Simulation summary

[WC] platinous sulfide [P4₂/mmc], (001) in-plane biaxial strain of +0.75%: calculated band gap = 0.42 eV; vs expt.: unstrained PtS (P42/mmc): optical gap 0.8 eV (298 K)
[r²SCAN] FeAuBi₄ [P2/m], lattice parameters set to FeAuSb₄ values: calculated band gap = 0.00 eV
[LDA] NbSeSH [R3m]: calculated band gap = 1.38 eV
[HSE06+D3] CH₄N₂Se [P2₁2₁2]: calculated band gap = 3.96 eV
[HSE12] BiSbSe2Te [P3m1]: calculated band gap = 0.96 eV; vs expt.: BiSbSe2Te (phase not stated): band gap 0.3 eV (single crystal, approximate, bulk gap of topological insulator)
[WC] 6H-Ba₄Ta₂O₉ [P6₃/m], under an applied pressure of 8 GPa: calculated band gap = 4.12 eV
[HSE12] MnFeCo3PtNi2 [P2/m], +1.2% biaxial strain in the (001) plane: calculated band gap = 0.00 eV
[GGA-PBEsol] Ga3Al2P4Sb [R3m], -2.25% biaxial strain in the (11-20) plane: calculated band gap = 0.00 eV
[r²SCAN] antifluorite dimagnesium germanide, +2% biaxial strain parallel to (111), zero out-of-plane strain: calculated band gap = 0.38 eV; vs expt.: unstrained Mg2Ge (Fm-3m): band gap 0.57 eV (0 K, indirect)
[HSE03] Pd₈TeSe [C2], (001) in-plane biaxial strain of +2%: calculated band gap = 0.00 eV
[rev-vdW-DF2] LiO₂I [P4₂/ncm]: calculated band gap = 0.78 eV
[r2SCAN-L] Ni₃Te₄ [C2/m]: calculated band gap = 0.00 eV
[vdW-DF3-opt2] Cs3NbO4 [Imm2], +1.5% biaxial strain in the (001) plane, other dimensions held: calculated band gap = 3.13 eV
[DD-RSH-CAM] C6H6Cl6FeO9Ru2 [P-1]: calculated band gap = 6.02 eV
[MS1] BaSrZrS₄ [P2₁/m]: calculated band gap = 2.92 eV
[mBJ] PdGeS [Pca2₁], (010) in-plane biaxial strain of +1.5%: calculated band gap = 0.26 eV
[HSE] Mn4Pd8MgGaBi2 [C2/m]: calculated band gap = 0.00 eV
[M11] stannic fluoride [C2/c]: calculated band gap = 11.35 eV
[PBEsol+DMFT] Au2Cu2O3 [I41/amd]: calculated band gap = 1.84 eV
[HSE] Sn₄HfZr₃S₁₂ [Pm]: calculated band gap = 1.72 eV
[LDA] TlIBr₆ [R3̄m]: calculated band gap = 0.98 eV
[PBEsol+U+SOC] MgY₂FeO₆ [C2/m], under an applied pressure of 6 GPa: calculated band gap = 0.00 eV
[GGA-PBEsol] K₂ZrPoO₆ [Fm3̄m]: calculated band gap = 0.53 eV
[HSEsol+SOC] Cd₄AgAl₃ [P4/mmm]: calculated band gap = 0.00 eV
[HSE] Mg₃Cu₄Al [I4/mmm]: calculated band gap = 0.00 eV
[HSE] MgTiCuGa [Pmmm]: calculated band gap = 0.00 eV
[evGW0@r2SCAN] C₇H₃ClN₂O₂ [P1̄], under an applied pressure of 1.5 GPa: calculated band gap = 5.86 eV
[GGA-PBEsol] ZnVAlO4 [Imma], no spin (remark: doubtful: it relaxed to a cell whose proportions differ from the given one's by over 8%): calculated band gap = 0.00 eV
[HSE] Au₄SrAs₂ [R3̄m]: calculated band gap = 0.00 eV
[LDA] C₂Br₃N [P2₁/c], under an applied pressure of 1.5 GPa: calculated band gap = 2.95 eV
[M06-SX] C₂₂H₁₂S₂ [P2₁], under an applied pressure of 2 GPa: calculated band gap = 2.17 eV
[BLYP] ilmenite-type CuVO₃ [R3̄], +4.5% strain along [0001], no Poisson relaxation: calculated band gap = 0.77 eV